PBEsol+SOC predicts that Rb2MoCl4Br2 in I4/mmm has a magnetic moment per atom of 0.22 μ_B/atom.
PBE0+SOC predicts that Zn$_2$Cd$_3$S$_4$Se in R3m (-1% [11$\bar{2}$0] uniaxial strain) has a calculated smallest valence-to-conduction band gap at the same k-point of 2.243 eV, a total energy per atom referenced to zero strain of 0.461 meV atom⁻¹ and a uniaxial stress (tension positive) of -0.618 GPa.
GFN1-xTB (tight binding) predicts that Ti$_3$C$_2$N in P$\bar{3}$m1 (+2.4% [1$\bar{1}$00] uniaxial strain) (remark: without LO-TO splitting) has a maximum zone-center phonon frequency (no LO-TO splitting) of 554 cm⁻¹.
hybrid DFT (HSE06) predicts that TaTiGe$_2$As$_2$ in P4mm has a D(E) averaged from about 0.4 eV below to about 0.4 eV above E$_F$ of 0.213 states/eV per atom.